First-principles data

hybrid DFT (HSE06) predicts that Ir_Si in quartz (silica) in P3_221 (remark: spin-orbit coupling matters here, and is left out; less sure for a partly filled d or f shell; a charge may not be stable; the carriers may be the host's own; the host's gap may be too narrow) has a double donor level (+1/+2) above E_v of 0.13 eV and a double donor level (+1/+2) below E_c of 7.70 eV.